First-principles data

Calculations on a neutral C atom on Si's site in hydrogen-terminated Si(001)-2×1 surface (in-plane supercell area 2.36 nm²) with ωB97M-V//r²SCAN+rVV10 (remark: r2SCAN+rVV10 missed its lab check) yield a segregation energy from the ninth atomic layer to the sixth atomic layer (negative if favourable) of -0.04 eV.